Computed values

r²SCAN predicts that the (10$\bar{1}$0) surface plane of BGa$_2$N$_8$P$_3$ (R3) (remark: may be polar) has a specific surface energy of 1.86 J m⁻².
r²SCAN predicts that AgGaP$_4$SiSn (P$\bar{4}$2c) has a net magnetic moment μ of 0.00 μB/atom.